DFT results

When Hf2Ti2CN3 [Cmmm, No. 65] is calculated with DFT (PBEsol), the lowest optical phonon at the zone centre (negative if imaginary) is 83.08 cm⁻¹.

When ordered In0.25Ga0.75P0.5As0.5 [P3m1, No. 156] is calculated with DFT (r2SCAN), the lowest optical phonon at the zone centre (negative if imaginary) is 43.24 cm⁻¹, the mean lattice thermal conductivity at 300 K is 18.60 W/(m K), the lattice thermal conductivity across the c axis at 300 K is 21.30 W/(m K) and the mean lattice thermal conductivity at 300 K with a single isotope of each element is 18.89 W/(m K).

When La3AuS6 [P-1] (-2.4% biaxial strain in the (001) plane) is calculated with DFT (r2SCAN), the lowest optical phonon at the zone centre (negative if imaginary) is 39.60 cm⁻¹.

We ran DFT (PBEsol) on ordered GdMnSi2.5Ge0.5 [Amm2, No. 38] and found that its lowest optical phonon at the zone centre (negative if imaginary) is 90.00 cm⁻¹.

When CrMoCo8 [P4/m] is calculated with DFT (r2SCAN) (remark: doubtful), the lowest optical phonon at the zone centre (negative if imaginary) is 140.9 cm⁻¹.

We ran PET-OMat-S (machine-learned potential) on Ge5C3 [Cm, No. 8] (under biaxial strain of -1% in the (001) plane) and found that its lowest optical phonon at the zone centre (negative if imaginary) is 79.78 cm⁻¹.

We ran HSE06+D3 on SeTe2 [P1, No. 1] (remark: doubtful: the cells may differ in a second way, such as a distortion that only some of them made, so their differences needn't come from the stated change) and found that its lowest optical phonon at the zone centre (negative if imaginary) is 43.80 cm⁻¹.

When PtAl4 [R-3m, No. 166] (at the lattice parameters of NiAl4) is calculated with PET-OMat-S (machine-learned potential), the lowest optical phonon at the zone centre (negative if imaginary) is 83.19 cm⁻¹.

We ran DFT (r2SCAN) on CuAl3Sb2Te2 [P-4m2, No. 115] and found that its lowest optical phonon at the zone centre (negative if imaginary) is 51.63 cm⁻¹.

We ran DFT (r2SCAN) on PdNi2InSb [P3m1, No. 156] (under an applied pressure of 7.5 GPa) and found that its lowest optical phonon at the zone centre (negative if imaginary) is 94.22 cm⁻¹.

When ordered Hf0.5Zr0.5MoGe [I4mm, No. 107] is calculated with DFT (PBEsol), the lowest optical phonon at the zone centre (negative if imaginary) is 102.7 cm⁻¹.

When HfSn2O6 [P-31m] (+2.4% uniaxial strain along [0001]) is calculated with PET-MAD-S 1.6+D3(BJ) (machine-learned potential), the lowest optical phonon at the zone centre (negative if imaginary) is 103.2 cm⁻¹.